Simulation summary

r2SCAN gives Pt<sub>2</sub>PdCa<sub>2</sub> (space group C2/c) an ω<sub>p</sub> of 3.07 eV, an RMS Fermi velocity of 4.71 ×10⁵ m/s, a ρ<sub>0</sub> × λ of 26.7 ×10⁻¹⁶ Ω m², a minimum plasma frequency of 2.50 eV, a Drude plasma energy (maximum over directions) of 3.75 eV and a ρλ product along the best axis of 17.7 ×10⁻¹⁶ Ω m².

r2SCAN gives Pd<sub>3</sub>YSi<sub>2</sub> (space group C2/m) an ω<sub>p</sub> of 3.06 eV, an RMS Fermi velocity of 3.78 ×10⁵ m/s, a ρ<sub>0</sub> × λ of 21.5 ×10⁻¹⁶ Ω m², a minimum plasma frequency of 2.61 eV, a Drude plasma energy (maximum over directions) of 3.45 eV and a ρλ product along the best axis of 17.6 ×10⁻¹⁶ Ω m².